Simulation summary

amorphous InGaZnO4, O atom (neighbours Zn at 1.96 Å (which has 3 O), In at 2.02 Å (5 O), In at 2.18 Å (6 O); 3.08 Å from the defect) at an O vacancy holding one H (charge +1; as H on metal; the missing O was bonded to 1 In and 3 Zn; nearest metals Zn at 1.9 Å, Zn at 2.0 Å, In at 2.0 Å, Zn at 2.8 Å and Zn at 3.3 Å) by r2SCAN ΔSCF (remark: not checked against measurements; a learned potential made the glass; includes a lasting rearrangement of the glass; without the cell's charged background, about 0.2 eV higher per unit of positive charge) -> O 1s BE shift vs. mean O BE of the defect-free film -0.34 eV
alpha-quartz SiO2 (P3221), interstitial Si, charge +2, atom: O with 3 Si at 1.74 to 1.78 Å, 1.8 Å from the defect by HSE06 ΔSCF on r2SCAN geometries (remark: such values missed their lab check) -> O 1s BE shift vs. pristine crystal 3.63 eV